Simulation summary

Ca2RhNi2 (space group Immm) by DFT-r2SCAN => formation enthalpy -0.24 eV per atom
Ag2CdSiS2Se2 (space group Fmm2) by DFT-PBEsol => B0 63 GPa
Ca2NiPdIn4 (space group Amm2) by DFT-PBEsol => B0 67 GPa
Sc2ZnAl3 (space group P63/mmc) by PET-OMAD-S (machine-learned potential) => formation enthalpy -0.46 eV per atom